DFT results

| crystal | symmetry | case | method | result | measured |
|---|---|---|---|---|---|
| Ag2GeS3 | Cmc21 | - | HSE | E_f -0.31 eV/atom | formation enthalpy = -0.342 eV/atom (298 K, EMF) |
| CaYPtZn | F-43m | - | GGA-PBEsol | crystallographic density Dx 7.70 g/cm^3; N(EF) 0.63 per eV per atom | - |
| orthorhombic Th2PON | Amm2 | - | r²SCAN | E_f -2.51 eV/atom | - |
| Cu3ZnS8 | R-3 | - | r²SCAN | crystallographic density Dx 4.30 g/cm^3; E_hull (compound itself excluded from the hull) 57 meV per atom; E_coh per atom 3.32 eV/atom; N(EF) 0.46 per eV per atom | - |
| tetragonal ThPd2B2C | I4/mmm | - | r²SCAN | E_hull (compound itself excluded from the hull) 81 meV per atom; N(EF) 0.57 per eV per atom | - |
| tetragonal Y2InSi2 (yttrium indium silicide) | P4/mbm | - | r²SCAN | mean atomic volume 21.8 Å3/atom | - |
| YRu2Si2 | I4/mmm | - | r²SCAN | magnetic moment per atom 0.00 μB/atom | - |
| rhombohedral SnGeF6 | R-3 | - | HSE | theoretical minimum direct band gap 5.61 eV | - |
| rhombohedral ZnNiF6 (zinc nickel fluoride) | R-3 | - | r2SCAN+U | mean atomic volume 11.1 Å3/atom | - |
| monoclinic NaSn2Br5 (sodium tin bromide) | C2/c | - | r2SCAN+rVV10 | E_f -1.06 eV/atom | - |
| In3SbTe2 | P-3m1 | - | r2SCAN+rVV10 | photon-energy span of the hyperbolic band 0.00 eV; C* value in CIELAB colour space 6; CIE L* 80; red–green coordinate a* -6; CIELAB b* -2; minimum plasma energy over polarizations 5.67 eV | - |
| tetragonal LiCuF4 (lithium copper fluoride) | I4/mcm | - | HSE | theoretical Eg 3.69 eV | - |
| orthorhombic RbICl2 | Pnma | - | r2SCAN+rVV10 | electron density-of-states effective mass 4.63 m_0; effective electron mass mn* in the direction of lowest mass 1.58 m_0; electron effective mass in the heaviest direction 4.82 m_0; energy separation to the next conduction band at the CBM 0.16 eV; DOS effective mass md* for holes 6.66 m_0; minimum eigenvalue of the hole effective-mass tensor 2.16 m_0 | - |
| orthorhombic Na4Mg5Se5Cl4 | Pmmn | - | r²SCAN | mean atomic volume 21.1 Å3/atom | - |
| orthorhombic CaNH | Pnma | - | r²SCAN | electronic dielectric constant 4.34; lowest zone-center optical phonon frequency 138 cm⁻¹; ω_max(Γ) with LO–TO splitting 3358 cm⁻¹; average frequency ω_avg of the polar lattice vibrations 194 cm⁻¹ | - |
| orthorhombic RbClO4 | - | - | r²SCAN | crystallographic density Dx 3.16 g/cm^3; E_hull (compound itself excluded from the hull) 26 meV per atom; E_coh per atom 2.97 eV/atom | density = 3.04 g/cm³ (298 K) |
| monoclinic MgP4 (magnesium phosphide) | P21/c | - | r2SCAN+rVV10 | static dielectric constant ε0 12.1 | - |
| orthorhombic Na3PtH4 (sodium platinum hydride) | Pmmm | - | GGA-PBEsol | crystallographic density Dx 4.26 g/cm^3; N(EF) 0.07 per eV per atom | - |
| orthorhombic AlOBr | Pmmn | - | r2SCAN+rVV10 with independent particles and G0W0's gap, at long wavelengths | long-wavelength birefringence in the independent-particle approximation 0.151; n(0) (IPA) 1.78 | - |
| AlNS2Cl6 | Imm2 | - | HSE06+D3 | magnetic moment per atom 0.00 μB/atom | - |
| CuBe2AlTe4 | I-4 | - | r²SCAN | electronic dielectric constant 7.63 | - |
| monoclinic CsTaOF4 | C2/m | - | r²SCAN | mean atomic volume 17.6 Å3/atom | - |
| cubic TlBa2PbO6 (thallium barium lead oxide) | Fm-3m | wavelength: 633, thickness: 200 | PBEsol, from the optical spectrum | ħω_p (Drude) 2.92 eV | - |
| orthorhombic Lu2NiSn6 intermetallic | Cmmm | - | r2SCAN+rVV10 | E_f -0.44 eV/atom | - |